Calculated properties

At the r2SCAN+D3(BJ) level, SiH₃Br [Cmc2₁] (under an applied pressure of 3 GPa) shows a lowest optical phonon at the zone centre (negative if imaginary) of 52.73 cm⁻¹.
According to DFT (r2SCAN), La₃In₂Ga [P3̄m1] (-1.5% [112̄0] uniaxial strain) has a lattice constant a of 5.519 Å, a lattice constant c of 6.779 Å, a density of 6.730 g/cm³, a mean distance to the nearest neighbour of 3.322 Å, a shortest distance from Ga to its first shell of neighbours of 3.313 Å and a longest distance from Ga to its first shell of neighbours of 3.389 Å.
According to DFT-LDA, K₂BeO₂ [I4/mmm] has an electron effective mass of 0.48 m_e.
At the PET-OMat-S (machine-learned potential) level, AgCuIn₂Te₄ [I4̄2m] shows an elastic constant C44 of 22.21 GPa, a Poisson's ratio (Hill average) of 0.329, a longitudinal speed of sound in a polycrystal of 3.245 km/s, a transverse speed of sound in a polycrystal of 1.639 km/s and an elastic Debye temperature of 170.5 K.